First-principles data

- titanium(0001)–cubic perovskite-structured potassium magnesium fluoride (110) interface: r2SCAN+rVV10 (remark: this method failed a lab check: a work of adhesion's change between two substrates) interfacial work of separation 1.09 J m⁻², work of adhesion (limited to the metal's work of cohesion) 1.09 J m⁻², equilibrium contact angle 123 °
- calcium fluoride (111) deposited on erbium oxyselenide (0001): r2SCAN+rVV10 interfacial work of separation 1.66 J m⁻², minimum interfacial distance 2.25 Å, interface dipole potential -0.130 eV
- hafnium disulfide (0001) deposited on beryllium selenide (110), lattice match 2: r2SCAN+rVV10 interfacial work of separation 0.207 J m⁻², minimum interfacial distance 3.39 Å, interface dipole potential 0.0845 eV
- I41/a BaWO4(001) on P4mm PbTiO3(100): r2SCAN+rVV10 interfacial work of separation 1.16 J m⁻², minimum interfacial distance 2.15 Å, interface dipole potential -0.306 eV
- titanium dioxide (110) [P4₂/mnm] deposited on cubic zirconia(110): r2SCAN+rVV10 interfacial work of separation 1.42 J m⁻², minimum interfacial distance 1.73 Å, interface dipole potential 1.80 eV
- Im-3m Fe(100) on Fm-3m NaI(100): r2SCAN+rVV10 (remark: this method failed a lab check: work of separation) interfacial work of separation 0.453 J m⁻²
- BiGaO₃(001) deposited on tetragonal zirconia(100): r2SCAN+rVV10 interfacial work of separation 1.28 J m⁻², minimum interfacial distance 2.09 Å, interface dipole potential 0.495 eV
- F-43m CuBr(110) on Pnma LaRhO3(100), fit 2: r2SCAN+rVV10 interfacial work of separation 1.33 J m⁻², minimum interfacial distance 1.84 Å, interface dipole potential -0.821 eV
- TiW(110) [bcc (110)] deposited on zinc orthostannate (100) [spinel (110)]: r2SCAN+rVV10 (remark: this method failed a lab check: work of separation) interfacial work of separation 3.33 J m⁻²
- Pbcn FeAl3Si2(001) on Pnma SrHfO3(010): r2SCAN+rVV10 (remark: this method failed a lab check: work of separation) interfacial work of separation 2.22 J m⁻²
- hafnium nitride (100) deposited on tantalum(100): r2SCAN+rVV10 interfacial work of separation 5.11 J m⁻², minimum interfacial distance 2.14 Å, Φ(HfN) − Φ(Ta) -1.73 eV
- Ta₂AlC(0001) deposited on lithium antimonide (111): r2SCAN+rVV10 (remark: this method failed a lab check: work of separation) interfacial work of separation 1.70 J m⁻²